First-principles data

Q: What does r2SCAN on HSE06 geometries give for Hf on Si's site next to interstitial O in β-Si3N4 (P63/m) (charge -1, spin 1/2, about C1 symmetry, nucleus: Si with 4 N at 1.70 to 1.74 Å, 2.98 Å from the atom with the most spin) (remark: this charge is never the stable one)?
A: The net spin on the atom (in its Voronoi cell) is 0.007 electrons.

Q: What does rev-vdW-DF2 give for Pb on Se's site in free-standing monolayer 2H-MoSe2?
A: The most stable charge with Fermi level in mid gap is 0.00 e.

Q: What does RPBE ΔSCF on r2SCAN+rVV10 geometries give for a surface Ta atom (bonded to H and 3 N; level with the adsorbate-free surface's top heavy atom; one of 2 alike) beside reacted hexafluoroacetylacetone (enol) (split into C5HF6O2 (on Ta) and H (on Ta)) on bare θ-TaN(0001), ending in Ta (coverage 1.12 per nm²) (remark: its lab check passed, but had no case like this; the surface is metastable, as it has a lower form; its calibration, in a metal, may not carry over; other products may be lower)?
A: The core-level Ta 4f7/2 binding energy (from the Fermi level, calibrated to one measured line) is 22.75 eV.

Task: estimate the r2SCAN+rVV10//rev-vdW-DF2 result for the dissociation of adsorbed OC(O)CFO into adsorbed CFC(O)O and O on Ir(100) (remark: not checked against measurements).
Answer: reaction energy (each species adsorbed separately) -0.57 eV

Q: What does CCSD(T)//ωB97X-D3(BJ) give for the gas-phase dissociative electron attachment e⁻ + SiMe3(OtBu) → SiMe2(OtBu)⁻ + CH3 (remark: not checked against measurements)?
A: The thermochemical threshold energy at 0 K is 2.93 eV.

Q: What does r2SCAN ΔSCF on HSE06 geometries give for a Si atom (bonded to 1 F at 1.61 Å and 3 Si at 2.34 to 2.42 Å; bonded to the added F; 0.7 Å into the Si from the interface) at a Si dangling bond (backed by three Si, a model of the Pb1 centre) with added F (charge 0; at the interface) in a stack of SiO2/Si(001) stack (remark: atoms' shifts narrowly missed their lab check; one small model of the interface; the frozen core made Si's shifts 12% too large in test molecules)?
A: The core-level Si 2p binding-energy shift (relative to the same atom without the defect) is 1.01 eV.

Q: What does HISS give for the magnesium-fluorine pair (Mg_Si–F_i) in 4H-SiC (P63mc, No. 186) (hexagonal Si site, spin moment 0 μB in charge state -1 and 1 μB in charge state -2, metastable in charge state -1) (remark: a lower electronic state was found; one charge is never the lowest (negative U); one vibration describes it poorly; such barriers missed their lab check, and real ones can be far lower)?
A: The classical capture barrier from the configuration-coordinate curves (electron capture at charge -1) is 2.32 eV.

Task: estimate the G0W0@ωB97X-D3(BJ)//ωB97X-D3(BJ) result for gaseous FeCp(OH) (name: (cyclopentadienyl)(hydroxo)iron) (remark: not checked against measurements).
Answer: binding energy of occupied level 7 (counted from the highest, with levels of like energy grouped) 10.8 eV, binding energy of occupied level 8 (counted from the highest, with levels of like energy grouped) 11.1 eV, binding energy of occupied level 9 (counted from the highest, with levels of like energy grouped) 11.7 eV, binding energy of occupied level 10 (counted from the highest, with levels of like energy grouped) 11.8 eV, binding energy of occupied level 11 (counted from the highest, with levels of like energy grouped) 12.8 eV and binding energy of occupied level 12 (counted from the highest, with levels of like energy grouped) 13.3 eV

Task: estimate the B3LYP-D4/C-PCM result for the first intermediate formed when aqueous HF cleaves the Si-N bond of the silicon nitride model cluster Si(NH2)3-NH2 (2 further explicit waters, etchant at 1 mol/L, associative path; at this point: adduct).
Answer: Si-N distance (bond to the leaving group) 1.758 Å, Si-F distance (new bond) 1.714 Å and angle between the new bond and the bond to the leaving group 92 degrees

Q: What does rev-vdW-DF2 give for adsorbed Si3H8 on the Ni-terminated δ-phase Ni2Si(100) slab (lattice parameters b < a < c) with a preadsorbed Si coverage of 13.4 nm⁻² (simulation cell of 1.05 nm² in the surface plane)?
A: The longest Si-H bond length within the adsorbate is 1.50 Å and the Si-Si bond length within the adsorbate is 2.35 Å.

Q: What does optB88-vdW//rev-vdW-DF2 give for the surface reaction SiFCH3_ads → CH3_ads + SiF_ads at the Si/Ti-terminated (0001) surface of Ti5Si3 (remark: the same calculation in rev-vdW-DF2 missed its lab check; the program warned about an electronic state)?
A: The activation barrier from the adsorbed reactant is 1.43 eV.

Task: estimate the harmonic transition-state theory on rev-vdW-DF2 result for the reaction Ni(tmeda)Cl2* → NiCl2* + tmeda* on Ni/Si-terminated NiSi(010) (axes b < a < c) (tmeda: tetramethylethylenediamine) (remark: this method missed its lab check on barriers; the surface itself rearranges; it probably has a faster way to split; further bonds break past the saddle).
Answer: log10 of the forward rate constant in s⁻¹ (200 °C) 5.2, log10 of the forward rate constant in s⁻¹ (300 °C) 6.9, log10 of the forward rate constant in s⁻¹ (400 °C) 8.1, log10 of the backward rate constant in s⁻¹ (300 °C, per site at unit coverages) 3.8 and log10 of the reaction probability per collision from the gas (300 °C) 0.0

Q: What does r2SCAN+rVV10 give for the ligand transfer F* + HfCl4 → Cl* + HfFCl3, which hands Cl to a top Si atom (originally bonded to 3 O and 1 F) on F-covered α-cristobalite SiO2(101), 4.9 F per nm² (lateral cell area of 1.63 nm²)?
A: The zero-point correction to the activation barrier (from the adsorbed state) is -0.01 eV, the zero-point correction to the transition-state energy (relative to the separated reactants) is 0.00 eV, the zero-point correction to the adsorption energy before reaction is 0.01 eV and the zero-point correction to the reaction energy (from the separated reactants to the separated products) is -0.02 eV.

Task: estimate the G0W0 from r2SCAN + r2SCAN relaxation energies result for a titanium substitutional on zinc (Ti_Zn) in ordered Mg0.25Zn0.75Se (P-43m, No. 215) (alloy with an ordered atomic arrangement) (remark: less sure for a partly filled d or f shell; the host's gap may be too narrow; not converged with the cell's size; not checked against measurements).
Answer: transition level above valence band (+2/+1) 1.04 eV

Task: estimate the BEEF-vdW on rev-vdW-DF2 geometries result for an ordered monolayer of the alkyne C10H18 (R-C≡CH → RCC* + ½ H2, R = octyl) on clean Ta(110) (2-molecule cell, 5.21 molecules/nm²) (remark: not checked against measurements).
Answer: reaction energy per molecule (from the uncoated surface and the gas, negative if favourable) -3.91 eV and work function of the uncoated surface 5.01 eV

Q: What does DD-PBE0 on HSE06 geometries give for In on Hf's site next to interstitial Cu in monoclinic HfO2 (P21/c) (charge +1, spin 1/2, about C1 symmetry, nucleus: Cu with 4 O at 1.90 to 1.93 Å, 1 In at 2.51 Å and 1 Hf at 2.58 Å, part of the defect and with the most spin) (remark: transition-metal guests' couplings missed their lab check; much of the isotropic part may be the PAW potential's error; the orbital term is left out, and may be large)?
A: The isotropic ⁶³Cu hyperfine coupling a is -355 MHz.

Q: What does r2SCAN with half a core hole give for an O atom (of a hydroxyl; neighbours Ga at 1.95 Å (which has 5 O), In at 2.12 Å (6 O); H at 0.982 Å; 0.98 Å from the defect) at interstitial H (charge +1; as a hydroxyl; nearest metals Ga at 2.3 Å, Ga at 2.6 Å, In at 2.8 Å, Zn at 2.9 Å and In at 3.0 Å) in amorphous InGaZnO4 cooled from the melt at 3 K/ps (broadened by 1 eV, energy scale aligned to the experimental peak of ZnO) (remark: not checked against measurements; a learned potential made the glass; includes a lasting rearrangement of the glass)?
A: The peak cross-section of the O K-edge absorption (1st of 3 peaks) is 0.60 Mb, the peak cross-section of the O K-edge absorption (2nd of 3 peaks) is 1.31 Mb and the peak cross-section of the O K-edge absorption (3rd of 3 peaks) is 1.38 Mb.

Q: What does PBEsol + non-self-consistent spin-orbit coupling on rescaled r2SCAN geometries give for a freestanding NW (wire axis ∥ [100], D = 0.63 nm) of Pt2 Si1 (I4/mmm, No. 139) (wire stoichiometry Pt5Si3, 8 atoms in the 1D unit cell, temperature 300 K, axial current flow) (remark: not checked against measurements; partly reconstructed from the ideal cut; very sensitive to the Fermi level)?
A: The ballistic conductance (Fermi level shifted by -0.2 eV) is 2.41 G₀, the ballistic conductance (Fermi level shifted by -0.1 eV) is 2.01 G₀, the ballistic conductance (Fermi level shifted by +0.1 eV) is 1.76 G₀ and the ballistic conductance (Fermi level shifted by +0.2 eV) is 2.02 G₀.

Q: What does ωB97M-V//ωB97X-D3(BJ) give for the gas-phase ligand exchange Ru(MeCp)2 + Al(CH3)3 → Ru(MeCp)(CH3) + Al(MeCp)(CH3)2?
A: The Eckart tunneling factor at the highest transition state (100 °C) is 1, the Eckart tunneling factor at the highest transition state (200 °C) is 1, the Eckart tunneling factor at the highest transition state (300 °C) is 1 and the Eckart tunneling factor at the highest transition state (400 °C) is 1.

Q: What does HSE06 give for an interstitial C defect in the near-interface region of a SiO2/4H-SiC(1-100) stack (1.1 Å into amorphous SiO2 from interface 1, bonded to 1 C + 1 O at charge +2 and to 1 O at charge -2) (remark: one site in one model; one charge is only metastable; includes a wider rearrangement of the stack; its rebonding leaves an atom further out short of a bond; this method missed its lab check)?
A: The transition level above valence band of 4H-SiC (+2/+1) is -0.19 eV, the transition level below conduction band of 4H-SiC (+2/+1) is 3.32 eV, the transition level above valence band of amorphous SiO2 (+2/+1) is 1.99 eV, the transition level below conduction band of amorphous SiO2 (+2/+1) is 5.48 eV, the transition level above valence band of 4H-SiC (-1/-2) is 3.47 eV and the transition level below conduction band of 4H-SiC (-1/-2) is -0.34 eV.

Q: What does r2SCAN-D4/SMD//B3LYP-D4 with no outer waters and a literature proton hydration energy give for the aqueous equilibrium [Pt(C2H8N2)(H2O)2]²⁺ ⇌ [Pt(C2H8N2)(OH)(H2O)]⁺ + H⁺ (ligand, in any protonation state: ethylenediamine) (remark: the same calculation in ωB97M-V/SMD missed its lab check; the method's mean absolute error on like measurements is 4.0 log units)?
A: The pKa at 25 °C is 2.3.

Q: What does HSE06 on r2SCAN+rVV10 geometries give for vacancy-compensated Sr-doped Pca2₁ Hf0.25Zr0.75O2, Sr on 3.12% of cation sites and vacancies on 1.56% of O sites (zero stress, single Zr24Hf7SrO63 SQS, homogeneous polarization switching via Pbcm, O ions crossing the cation planes) (remark: not checked against measurements)?
A: The switching barrier is 165.7 meV per formula unit.

Task: estimate the DD-PBE0 result for oxygen vacancy in amorphous In–Ga–Sn–O (In:Ga:Sn = 1:1:1) (site average) (remark: a learned potential made the glass; not checked against measurements).
Answer: lowest single-hop barrier (charge +2, the vacancy moves) 0.79 eV

Task: estimate the r2SCAN result for La,H-codoped polar orthorhombic ZrO2 (Pca2₁) with La on 3.12% of cation sites and H on 1.56% of anion sites (zero stress, single Zr31LaO63H SQS, single domain, axis 1 ∥ long axis, axis 3 ∥ P (fluorite reference)) (remark: not checked against measurements).
Answer: piezoelectric constant e33 -1.48 C/m², piezoelectric constant e31 -1.95 C/m², piezoelectric constant e32 -1.85 C/m², piezoelectric constant e15 -0.32 C/m² and piezoelectric constant e24 0.69 C/m²